{"formula": "polar orthorhombic HfO2", "sg": "Pca21, no. 29", "case": "(Sc_{Hf} + Mg_{Hf}) complex, charge 0, spin 1/2, about C1 symmetry, nucleus: O with 2 Hf at 2.12 to 2.16 Å and 1 Mg at 2.43 Å, with the most spin", "xc": "DD-PBE0 on HSE06 geometries", "remark": "a lower, rearranged state exists; the electron may be partly the host's own", "isotropic ¹⁷O hyperfine constant A_iso [MHz]": -41.4, "A_dip(¹⁷O) (A∥ = A_iso + 2A_dip) [MHz]": -118, "eQV_zz/h at the ¹⁷O nucleus [MHz]": -13.6, "N↑ − N↓ in the atom's Voronoi cell [electrons]": 0.781}
{"formula": "hafnon (HfSiO4)", "case": "(P_{Si} + La_{Hf}) complex, charge +1, spin 1/2, about C2v symmetry, nucleus: O with 1 Si at 1.62 Å, 1 Hf at 2.15 Å and 1 La at 2.43 Å, with the most spin, mean of 2 alike", "xc": "r²SCAN on HSE06 geometries", "remark": "not a gapped ground state in this method; in a test radical the isotropic part was over 25% off the all-electron value", "isotropic ¹⁷O hyperfine constant A_iso [MHz]": -12.8, "A_dip(¹⁷O) (A∥ = A_iso + 2A_dip) [MHz]": -17.6}
{"formula": "α-Al2O3", "sg": "R-3c", "case": "Mg on Al's site next to Si on Al's site, charge +1, spin 1/2, about C1 symmetry, nucleus: O with 3 Al at 1.85 to 1.92 Å and 1 Mg at 2.09 Å, 2.68 Å from the atom with the most spin", "xc": "DD-PBE0 on HSE06 geometries", "isotropic ¹⁷O hyperfine constant A_iso [MHz]": -3.07, "A_dip(¹⁷O) (A∥ = A_iso + 2A_dip) [MHz]": -4.08, "eQV_zz/h at the ¹⁷O nucleus [MHz]": 3.08, "N↑ − N↓ in the atom's Voronoi cell [electrons]": 0.020}
{"formula": "α-quartz SiO2", "sg": "P3221, no. 154", "case": "Ir_{Si}, charge -1, spin 1, about C2 symmetry, nucleus: O with 1 Si at 1.60 Å and 1 Ir at 1.94 Å, 1.94 Å from the atom with the most spin, mean of 2 alike", "xc": "r²SCAN on HSE06 geometries", "remark": "in a test radical the isotropic part was over 25% off the all-electron value", "isotropic ¹⁷O hyperfine constant A_iso [MHz]": -8.28, "A_dip(¹⁷O) (A∥ = A_iso + 2A_dip) [MHz]": -8.00}
{"formula": "monoclinic ZrO2", "sg": "P21/c", "case": "Mg on Zr's site next to Y on Zr's site, charge 0, spin 1/2, about C1 symmetry, nucleus: O with 1 O at 1.32 Å, 1 Zr at 2.28 Å and 1 Y at 2.40 Å, 1.32 Å from the atom with the most spin", "xc": "DD-PBE0 on HSE06 geometries", "isotropic ¹⁷O hyperfine constant A_iso [MHz]": -37.1, "A_dip(¹⁷O) (A∥ = A_iso + 2A_dip) [MHz]": -73.5, "N↑ − N↓ in the atom's Voronoi cell [electrons]": 0.409}
{"formula": "HfZrO4", "sg": "Pc, no. 7", "case": "(Ta_{Hf} + N_{O}) complex, polar orthorhombic phase, Hf and Zr in alternate (001) planes, charge -1, spin 1/2, on the O site with 2 Hf and 2 Zr at a mean 2.19 Å, about C1 symmetry, nucleus: O with 1 Hf at 2.01 Å, 1 Ta at 2.14 Å and 1 Zr at 2.15 Å, 2.14 Å from the atom with the most spin", "xc": "r²SCAN on HSE06 geometries", "remark": "in a test radical the isotropic part was over 25% off the all-electron value", "isotropic ¹⁷O hyperfine constant A_iso [MHz]": -4.84, "A_dip(¹⁷O) (A∥ = A_iso + 2A_dip) [MHz]": -2.88}
{"formula": "MgO", "sg": "Fm-3m", "case": "N on O's site next to Ti on Mg's site, charge +2, spin 1/2, about C2v symmetry, nucleus: O with 6 Mg at 2.09 to 2.16 Å, 2.91 Å from the atom with the most spin, mean of 2 alike", "xc": "DD-PBE0 on HSE06 geometries", "isotropic ¹⁷O hyperfine constant A_iso [MHz]": -11.5, "A_dip(¹⁷O) (A∥ = A_iso + 2A_dip) [MHz]": -8.45, "eQV_zz/h at the ¹⁷O nucleus [MHz]": -0.91, "N↑ − N↓ in the atom's Voronoi cell [electrons]": 0.047}
{"formula": "β-Ga2O3", "sg": "C2/m, no. 12", "case": "Pt_{Ga}, charge 0, spin 1/2, on the Ga site with 6 O at a mean 2.00 Å, about C1 symmetry, nucleus: O with 2 Ga at 1.81 to 1.89 Å and 1 Pt at 2.23 Å, 2.23 Å from the atom with the most spin", "xc": "DD-PBE0 on HSE06 geometries", "isotropic ¹⁷O hyperfine constant A_iso [MHz]": -114, "A_dip(¹⁷O) (A∥ = A_iso + 2A_dip) [MHz]": -26.4, "eQV_zz/h at the ¹⁷O nucleus [MHz]": 4.86, "N↑ − N↓ in the atom's Voronoi cell [electrons]": 0.161}
{"formula": "alpha-quartz GeO2", "sg": "P3121, no. 152", "case": "(N_{O} + Hf_{Ge}) complex, charge +1, spin 1, about C1 symmetry, nucleus: O with 2 Ge at 1.73 to 1.74 Å, 2.7 Å from the atom with the most spin", "xc": "HSE06 hybrid DFT", "isotropic ¹⁷O hyperfine constant A_iso [MHz]": -9.01, "A_dip(¹⁷O) (A∥ = A_iso + 2A_dip) [MHz]": -1.99, "eQV_zz/h at the ¹⁷O nucleus [MHz]": -7.59, "asymmetry parameter η": 0.53, "N↑ − N↓ in the atom's Voronoi cell [electrons]": 0.025, "s-orbital spin population in the atom's PAW sphere [electrons]": 0.002}
{"formula": "ZnO", "case": "Os_{Zn}, charge +3, spin 1/2, about Cs symmetry, nucleus: O with 1 Os at 2.02 Å and 3 Zn at 2.06 to 2.08 Å, 2.02 Å from the atom with the most spin", "xc": "r²SCAN on HSE06 geometries", "remark": "in a test radical the isotropic part was over 25% off the all-electron value", "isotropic ¹⁷O hyperfine constant A_iso [MHz]": -9.22, "A_dip(¹⁷O) (A∥ = A_iso + 2A_dip) [MHz]": -9.59}
{"formula": "hexagonal La2O3", "sg": "P-3m1, no. 164", "case": "(N_{O} + Al_{La}) complex, charge 0, spin 1/2, on the O site with 6 La at a mean 2.73 Å, about Cs symmetry, nucleus: O with 4 La at 2.34 to 2.41 Å, 3.0 Å from the atom with the most spin, mean of 2 alike", "xc": "HSE06 hybrid DFT", "remark": "this charge is never the stable one", "isotropic ¹⁷O hyperfine constant A_iso [MHz]": -0.24, "A_dip(¹⁷O) (A∥ = A_iso + 2A_dip) [MHz]": -0.95, "eQV_zz/h at the ¹⁷O nucleus [MHz]": 0.30, "asymmetry parameter η": 0.56, "N↑ − N↓ in the atom's Voronoi cell [electrons]": 0.004, "site-projected net spin of p character (PAW sphere) [electrons]": 0.003}